Compound & Symmetry & Case & Functional & Remark & Result \\
\hline
ordered Sn₀.₂₅Si₀.₂₅Ge₀.₅ & Pmm2 & - & GGA-PBEsol & - & atomic volume 24.8 Å³ per atom \\
Ti₄Fe & I4/m & at p = 3 GPa & r²SCAN & without LO-TO splitting & highest phonon wavenumber at q = 0 (without LO–TO splitting) 292 cm⁻¹ \\